Calculated properties

HSE06 run on CdNi2O4 (Fd-3m), FM state finished: theoretical band gap = 0.00 eV
PBE run on LaBiAl2O6 (R32) finished: theoretical band gap = 2.79 eV